First-principles data

## Ge2Sb2Te5 (P3m1, #156)
r2SCAN+D4 results
net magnetic moment: 0.0 μB per atom

## O-form O5P2
diffusion Monte Carlo on cohesion (with LDA's fixed nodes, against r2SCAN+rVV10) results
correction by diffusion Monte Carlo to the cohesive energy: -0.11 eV per atom

## Ge2VZr (Pbam, #55)
DFT (r2SCAN) results
remark: the magnetic order is undecided
net magnetic moment: 0.0 μB per atom

## Co3Ge (Fm-3m)
DFT (r2SCAN) results
largest atomic moment: 1.85 μB
magnetisation: 1.15 T
size of the spin polarisation at Fermi level: 54 %
lead of parallel spins over the best other order: 116 meV per magnetic atom

## La2MnIrN4 (C2/m)
DFT (r2SCAN) results
density: 8.38 g/cm³
cohesive energy: 5.61 eV/atom
states at Fermi level: 0.34 per eV per atom

## NO5ScY2Zr (P31m, #157)
DFT (r2SCAN) results
shear modulus: 78 GPa
Young's modulus: 202 GPa

## BiILi2O5 (P3, #143)
DFT (r2SCAN) results
volume: 14 Å³ per atom

## FeGa6La (P4/mmm, #123)
DFT (r2SCAN) results
density: 6.88 g/cm³
energy above competing phases: 16 meV/atom
cohesive energy: 3.58 eV/atom
states at Fermi level: 0.34 per eV per atom